DFT results

PBE run on TlGaAs2 (P4/mmm) finished: electronic DOS in a window of about ±0.2 eV centered on the Fermi energy = 0.378 states/eV per atom, average electron speed at the Fermi level = 8.713 10⁵ m/s